Computed values

Compound & Case & Theory & Remark & Minimum Pd-Pd interatomic distance in the cluster [Å] & Nearest-neighbor distance to a surface As atom [Å] & qB(cluster) [e] & net spin magnetisation of the cluster by Hirshfeld partitioning [μ_B] & Metal–support adhesion energy of the whole cluster, with the free cluster held in its adsorbed shape (positive if bound) [eV] \\
\hline
clean GaAs(110) surface with an adsorbed Pd_6 cluster & minimum-energy surface-parallel geometry & r2SCAN+rVV10 & the flat form isn't level & 2.79 & 2.34 & -1.39 & 0.0 & 17.68 \\